First-principles data

Compound & Symmetry & Case & Functional & Remark & Result \\
\hline
YLuS$_3$ & Cmcm & - & GGA-PBEsol & without LO-TO splitting & highest optical phonon frequency at Γ 351 cm⁻¹ \\
Tl$_2$TeCl$_4$I$_2$ & I4/m & - & HSE & - & mean atomic volume 35.5 A^3/atom \\
(110) TiRu$_2$Si surface & Fm$\bar{3}$m & film thickness 18.9 Å & r²SCAN+SOC & - & E$_{vac}$ − E$_F$ 4.34 eV \\
TiPbO$_4$ & I4$_1$md & - & r²SCAN & - & lattice parameter along the a axis 6.743 angstrom; c-axis length 6.410 angstrom \\